Calculated properties

thermal ALD cycle [CuI]3/purge/CH$_{3}$CH$_{2}$I/purge/H$_{2}$/purge for Cu growth on Cu(111), doses: 10 Pa for 2 s then 100 Pa for 10 s then 100 Pa for 10 s, with 5 s purges by a mean-field microkinetic model on RPBE//rev-vdW-DF2 (worse than guessing on published processes) (remark: this model missed its lab check; growth may be false or begin too cold, as the functionals may put it too far downhill; unlimited, CVD-like growth from an endless supply of gas) -> net Cu GPC at 300 °C 0.30 atoms/nm², net Cu GPC at 400 °C 7.6 atoms/nm²